Calculated properties

We ran HSE06 on r²SCAN geometries on Si substituting for P at the P-core 60° perfect dislocation in cubic GaP in F-43m (Burgers vector 1/2⟨110⟩, line along ⟨110⟩, glide plane (111), core structure: glide set, with a 5/7 ring and a single period, one defect per 15.4 Å of line) (remark: the same calculation in r2SCAN missed its lab check in Si; includes the potential of a charged line, which depends on the cell) and found that its defect–dislocation binding energy at E_F = E_V + 0.68 eV, positive for attraction is 1.94 eV and its defect–dislocation binding energy at E_F = E_V + 1.51 eV, positive for attraction is 0.35 eV.

We ran BEEF-vdW on rev-vdW-DF2 geometries on an ordered monolayer of the carboxylic acid C7HF5O2 (R-COOH → RCOO* + ½ H2, R = pentafluorophenyl) on clean iridium (111) surface (coverage 2.62 molecules nm⁻², 1 per surface cell) (remark: this kind of calculation missed its lab check; such changes were mostly too negative) and found that its ΔΦ is -0.30 eV.

When zirconium-doped 2H-MoTe2 (P63/mmc) at a doping level of 5.4×10²⁰ atoms/cm³ (4.17% Mo-site substitution) (no SOC, bulk layered, periodic neutral dopants at the undoped r2SCAN+rVV10 lattice constants, mm2 site) is calculated with TASK on r²SCAN+rVV10 geometries (remark: not checked against measurements; another form is close in energy, and other methods may prefer it; other states lie between the host-like edges), the calculated doped-minus-undoped band gap difference using the host-like band edges is -0.070 eV.

We ran r2SCAN on Si at the [001] Σ13 (510) symmetric tilt grain boundary in fcc Al (most energetically favourable site, 1 impurity atom per 1.22 nm²) and found that its r_min(Si–Al) measured from the solute is 2.61 Å and its V_Voronoi of the Si solute is 14.5 Å3.

When gaseous MgCpPh (name: (cyclopentadienyl)(phenyl)magnesium) is calculated with PBE0-D3(BJ)//ωB97X-D3(BJ) (remark: not checked against measurements), the ionisation energy (vertical) is 8.24 eV, the AIE is 7.67 eV, the adiabatic electron affinity (AEA) is 0.18 eV and the vertical electron detachment energy of the anion is 0.78 eV.

We ran HSE06 on Ti on Zr's site in monoclinic ZrO2 in P21/c (charge -1, spin 1/2, about C1 symmetry, nucleus: O with 1 Ti at 2.03 Å and 2 Zr at 2.04 to 2.11 Å, 2.03 Å from the atom with the most spin) and found that its spin-up minus spin-down p occupation in the atom's PAW sphere is -0.002 electrons.

When a pair made of substitutional S and interstitial C in cubic C in Fd-3m (lowest-energy structure taken separately for each charge) is calculated with r2SCAN, the relaxation volume at charge +1, Fermi level at the top of the valence band is 17.1 Å3, the defect relaxation volume in charge state +1 at E_F = E_CBM is 17.9 Å3, the (dE_f/dε_∥)_min over orientations, (001) biaxial strain, tension positive, q = +1, E_F = E_VBM is -1100 meV/%, the upper bound over defect orientations of the formation energy change per unit tensile biaxial strain in the (001) plane, charge +1, Fermi level at VBM is -562 meV/%, the strain derivative of the defect formation energy for uniaxial stress along [110] (tensile strain positive), charge state +1, E_F at the VBM, minimum over defect orientations is -572 meV/% and the strain coefficient of the formation energy (tension positive) for uniaxial loading along [110] with free lateral relaxation, most positive over orientations, charge +1, Fermi level at E_V is -229 meV/%.

When W segregant at the N-terminated Rh(111)/WC-type TaN(0001) coincidence interface (Γ = 1/1.00 atoms/nm², 16:13 interface supercell, twisted by 13.9°, TaN lattice strained 1.5% and 1.5%) is calculated with RPBE (remark: the same calculation in r2SCAN missed its lab check; an idealized interface, with no sites tried inside the TaN; the fracture surfaces are metastable), the Rice-Wang strengthening energy per solute atom (positive = strengthening, negative = embrittling), solute remaining on the Rh surface is -0.02 eV.

When a Ga atom (bonded to 4 O; 3.34 Å from the defect) at an O vacancy (charge +2; the missing O was bonded to 1 Ga and 2 Zn; nearest metals Zn at 2.1 Å, Zn at 2.1 Å, Ga at 2.5 Å, Zn at 2.9 Å and Zn at 3.3 Å) in Ga-Zn-O in the amorphous phase (Ga:Zn at. ratio 1:2) is calculated with r2SCAN (remark: such values missed their lab check; a learned potential made the glass; includes a lasting rearrangement of the glass), the ⁷¹Ga quadrupole coupling constant (C_Q) is 8.1 MHz and the electric field gradient asymmetry parameter is 0.24.

When an In atom (bonded to 5 O at 2.08 to 2.21 Å) in a-InGaZnO (In:Ga:Zn = 10:1:1) (defect-free quenched configuration #7) is calculated with r2SCAN (remark: such values missed their lab check, which had only other elements; a learned potential made the glass), the quadrupole coupling constant C_Q of ¹¹⁵In is -184 MHz and the electric field gradient asymmetry parameter is 0.66.

We ran HSE06 on r²SCAN geometries on an extra Sc atom in organosilicate glass (SiCOH) with one methyl group to three Si (q = 0, ensemble mean over amorphous models, lowest-energy site in each) (remark: not checked against measurements; the glass is a bond-switching model) and found that its incorporation energy relative to an isolated Sc atom is -2.45 eV.

When the bound Cl–vacancy pair, with the vacancy on the Nb site, in tetragonal Nb4N3 in I4/mmm (energetically most favorable Nb site, Cl adjacent to 5 Nb and 8 N, including the cost of creating the vacancy, HCl as Cl source with H2 as by-product, elemental Nb reference) is calculated with RPBE on rescaled r²SCAN geometries (remark: not checked against measurements), the dissolution energy neglecting zero-point vibrations is 2.72 eV and the solution energy including r2SCAN zero-point energy is 2.73 eV.

When an S atom (bonded to Si and Ge of the surface) of adsorbed atomic S on H/Si0.5Ge0.5(100)-(2×1) with two H per dimer, one on each atom (adsorption density 0.82 nm⁻²) is calculated with r²SCAN ΔSCF on r²SCAN+rVV10 geometries (remark: its lab check passed, but had no case like this; one random arrangement of the alloy; a bond of the surface opens), the S 2p3/2 core ionization energy (relative to the vacuum level of the surface with no adsorbate, calibrated using one experimental peak) is 166.31 eV.

We ran RPBE on Ti substituting for Ru at the RuAl(110)/Ta-terminated WC-type TaN(0001) coincidence interface (Γ = 1/1.51 atoms/nm², 6:10 interface supercell, twisted by 24.7°, TaN lattice strained 1.6% and -0.5%) (remark: not checked against measurements; an idealized interface, with no sites tried inside the TaN) and found that its E_seg at the most stable segregation site, relative to a substitutional site in bulk RuAl (negative if bound) is 0.03 eV.

When an isolated Al2O3(-201) slab of 6 cation layers built from the θ phase (C2/m) (indexing cell 11.8 × 2.9 × 5.6 Å, surface cell 2×1, HF coverage per face: 2 per 41 Å²) is calculated with PBEsol on r²SCAN+rVV10 geometries (remark: not checked against measurements; sensitive to the arrangement of H), the magnitude of the vacuum potential step across the slab is 0.00 eV.

When an Ag dopant on an Al site in wurtzite AlN in P63mc (1 × 10^20 defects per cm^3, each with charge +1 and 3 unpaired electrons, no phonon scattering by free carriers) is calculated with PBEsol (partly with r²SCAN force constants) + T-matrix and Boltzmann transport (remark: the same calculation in r2SCAN missed its lab check on dopants that give free carriers; leaves out scattering by the defect's spin or reorientation; from a small supercell, whose images affect the defect strongly), the average inverse relaxation time for phonon-defect scattering at 2 THz (mass term only) is 1.7 ns⁻¹, the average inverse relaxation time for phonon-defect scattering at 3 THz (mass term only) is 15 ns⁻¹, the average inverse relaxation time for phonon-defect scattering at 4 THz (mass term only) is 130 ns⁻¹, the average inverse relaxation time for phonon-defect scattering at 6 THz (mass term only) is 120 ns⁻¹, the average inverse relaxation time for phonon-defect scattering at 8 THz (mass term only) is 65 ns⁻¹ and the average inverse relaxation time for phonon-defect scattering at 12 THz (mass term only) is 63 ns⁻¹.

We ran HSE06 on a pair made of a C dopant on a Si site and a Hf dopant on a Si site in beta-Si3N4 (spin-polarized, total moment 0 μB at charge state 0 and 1 μB at charge state -1) (remark: such barriers missed their lab check, and real ones can be far lower) and found that its classical barrier to electron trapping by the defect in charge state 0, from configuration-coordinate curves is 1.27 eV, its Marcus barrier for conduction-band electron capture by the 0 charge state is 0.50 eV, its ΔE_b for hole capture, q = -1 (classical, from potential energy curves along the configuration coordinate) is 1.18 eV and its Marcus barrier for valence-band hole capture by the -1 charge state is 1.82 eV.

When the (0001) surface of CrSi2 in P6222 (C40 structure, 18.9 Å slab, relaxed in the 1×1 cell, cut between atomic planes 2.10 Å apart, with Cr and Si outermost on both sides, for the outermost Si atom) is calculated with r2SCAN, the outward displacement from the ideal bulk position is 0.07 Å, the in-plane displacement from the bulk position is 0.05 Å, the net Bader charge is -0.20 e, the nearest-neighbor Si-Si distance is 2.423 Å and the on-site magnetic moment m is 0.06 μ_B.

We ran r²SCAN+rVV10 on the band of the Ge-O stretch of OH bonded to Ge (one mode per cell) at the reacting site before the step Ge-O-H* + HfCl4 → Ge-O-HfCl3* + HCl (earlier: GeCl4 binds at O-H and loses Cl as HCl, then H2O replaces the grafted group's Cl with OH, releasing HCl (three times)) on SiO2(101) (α-cristobalite, 4.9 single silanols/nm²) (A_cell = 1.6 nm²) (remark: such values missed their lab check in r2SCAN+rVV10) and found that its harmonic frequency is 732 cm-1 and its ω_harm (D in place of H) is 720 cm-1.

When the Al-terminated NiAl(100) slab with C substituted at one Al site 5.7 Å below the surface (C moves off-site on relaxation) is calculated with rev-vdW-DF2 (remark: this method missed its lab check on pure metals; the clean slab may be magnetic; a host atom moved far off its site; metastable, as a structure with a displaced host atom lies lower), the substitutional incorporation energy (C supplied by gaseous CH4 minus 2 H2, displaced Al going to crystalline Al) is 5.13 eV.

We ran HSE06 on Ba on Hf's site next to Ta on Hf's site in monoclinic HfO2 in P21/c (charge 0, spin 1/2, about C1 symmetry, nucleus: Hf with 7 O at 2.03 to 2.23 Å, 2.16 Å from the atom with the most spin) (remark: this charge is never the stable one; the isotropic part lacks core polarization) and found that its isotropic hyperfine coupling constant of ¹⁷⁷Hf is -9.77 MHz and its axial part (A∥ − A_iso)/2 of the ¹⁷⁷Hf hyperfine tensor is -0.53 MHz.

When an In atom (with a share of the trapped electrons; neighbours O at 2.09, 2.09, 2.20 and 2.47 Å; nearest metal Zn at 2.66 Å; 1.92 Å from the defect) at an O vacancy holding one H (charge -1; as H on metal; the missing O was bonded to 2 In and 2 Zn; nearest metals Zn at 1.8 Å, In at 1.9 Å, In at 1.9 Å, Zn at 2.5 Å and Zn at 3.1 Å) in a-InGaZnO (In:Ga:Zn = 5:1:6) is calculated with LAK on r²SCAN geometries (remark: such values missed their lab check, which had only other elements; a learned potential made the glass; the structure isn't a minimum in HSE06; metals trap two of the electrons, and in HSE06 such forms are almost never as stable as charge +1; the sign means little, as η is near 1), the quadrupole coupling constant C_Q of ¹¹⁵In is 239 MHz and the electric field gradient asymmetry parameter is 0.92.

We ran HSE06 on Ge on La's site next to interstitial O in hexagonal La2O3 in P-3m1 (charge 0, spin 1/2, about C1 symmetry, nucleus: La with 7 O at 2.36 to 2.72 Å, 2.49 Å from the atom with the most spin) (remark: this charge is never the stable one; the isotropic part lacks core polarization) and found that its eigenvalue of the ¹³⁹La hyperfine interaction tensor with the smallest absolute value is 41.7 MHz, its intermediate-magnitude principal value of the ¹³⁹La hyperfine tensor is 41.7 MHz and its ¹³⁹La A-tensor principal component (largest in magnitude) is 125 MHz.

When cleavage of B-O in BF2-OSi(OH)3 (cluster model for borosilicate glass) by HF alongside H3PO4, in water (associative reaction path, 1 M etchant as a preformed complex, 3 added explicit waters) is calculated with r²SCAN-D4/SMD//B3LYP-D4 (remark: this method missed its lab check; rough, as its top isn't a saddle), the Δ‡G at 25 °C (greatest increase from the reactants or any preceding local minimum) is 86.1 kJ mol⁻¹ and the log10 of the Eyring rate constant per bond (s⁻¹) at 25 °C and 1 M preassociated etchant is -2.3.

We ran harmonic transition-state theory on optB88-vdW//rev-vdW-DF2 on the reaction BH3* → BH2* + H* on Mo(321) precovered with 1.8 acac per nm² (1.67 nm² cell, acac: acetylacetonate) (remark: the same calculation in rev-vdW-DF2 missed its lab check on clean surfaces' barriers; the layer has a lower arrangement that the search missed; any barrier to entering the layer is left out) and found that its base-10 logarithm of the reaction probability per incident gas molecule at 300 °C, if not blocked by the layer is 0.0.

When the bound P–vacancy pair, with the vacancy on the Ni site, in orthorhombic Ni2Si in Pnma (vacancy-trapped P, energetically preferred among inequivalent Ni sites, 8 Ni nearest neighbours, plus one Si atom transferred from its own site to an Ni site, vacancy creation counted, P from P2 gas, extracted Ni to the pure element) is calculated with RPBE on rescaled r²SCAN geometries (remark: not checked against measurements), the dissolution energy neglecting zero-point vibrations is 1.40 eV and the solution energy including r2SCAN zero-point energy is 1.44 eV.

We ran r2SCAN on Bi on Ge's site next to interstitial O in diamond-cubic Ge in Fd-3m (net spin 1 μB at charge 0 and 0 μB at charge -1) (remark: one charge is never the lowest (negative U); the pair isn't bound at some charges) and found that its total mass-weighted distortion ΔQ (0/-1) is 4.67 amu^½ Å and its largest single-atom relaxation between charge states 0 and -1 is 0.43 Å.

When the gas-phase reaction W(CO)5(NMe3) → W(CO)4(NMe3) + CO is calculated with PBE0-D3(BJ) (remark: this method missed its lab check), the molar reaction entropy Δ_rS_m at 298 K and 1 bar is 160 J/(mol K).

We ran PBEsol (partly with r²SCAN force constants) + T-matrix and Boltzmann transport on Re on C's site in 4H-SiC in P63mc (4H polytype, quasi-cubic (k) C site, charge +3, Re relaxed off the site, no free-carrier scattering, averaged over directions) (remark: the same calculation in r2SCAN missed its lab check on dopants that give free carriers; the defect's scattering is probably a little low; rough, as it's largely extrapolated to long waves; from a small supercell, whose images affect the defect strongly) and found that its k_L (300 K, defect conc. 1e21 cm⁻³) is 26.6 W m⁻¹ K⁻¹.

When an O atom (bonded to 5 Zn; to 4 Zn without the defect; 2.71 Å from the defect) at an O vacancy (charge +2; the missing O was bonded to 4 Zn; nearest metals Zn at 1.5 Å, Zn at 1.9 Å, Zn at 2.8 Å, Zn at 2.9 Å and Zn at 3.0 Å) in In-Zn-O in the amorphous phase (In:Zn at. ratio 1:3) is calculated with r2SCAN (remark: not checked against measurements; a learned potential made the glass; includes a lasting rearrangement of the glass; without the cell's charged background, about 0.2 eV higher per unit of positive charge; with the core hole its sign may differ), the O 1s XPS binding energy shift (initial-state approximation) referenced to the mean of all O sites in the defect-free film is -0.01 eV and the initial-state contribution to the O 1s binding energy shift, referenced to the same atom with no defect present is 0.43 eV.

When the aqueous conversion of [HfF4(H2O)4] (dodecahedral, singlet) to [HfF4(H2O)3] (capped trigonal prismatic, singlet) (balanced with H2O(l)) is calculated with ωB97M-V/SMD//B3LYP-D4 with no outer waters (remark: not checked against measurements), the standard ΔG at 25 °C is -11.1 kJ mol⁻¹.

When Si_N-doped cubic BN (F-43m) at 3.12% N-site occupancy (2.7×10^21 cm^-3) (neutral dopants in a periodic supercell, lattice constants fixed at the undoped r2SCAN values, 3m site symmetry, without SOC) is calculated with TASK on r²SCAN geometries (remark: not checked against measurements; another form is close in energy, and other methods may prefer it), the valence-band shift ΔE_v relative to the undoped crystal, aligned at the host cores is -0.421 eV, the unfolded spectral weight of the valence band maximum is 69 %, the Si character of the VBM is 2.7 %, the spin splitting at the top of the valence band (E_minority − E_majority) is 0.070 eV, the dopant-induced CB edge shift (host-core reference) is -0.012 eV and the unfolded weight at the conduction band edge E_c is 96 %.